DFT results

* Cd₂Ag₄Ge₂SeSTe₆ (Pm, no. 6): r²SCAN energy of mixing ΔE_mix (reference states: Ag₂CdGeSeTe₃ and Ag₂CdGeSTe₃, both in space group Ama2) -0.543 meV/atom
* Zn₂IrY₃Mg₃ (P6̄2m, no. 189), (101̄0)-oriented surface, 6.2 Å thin film: r²SCAN specific surface energy 1.1 J/m2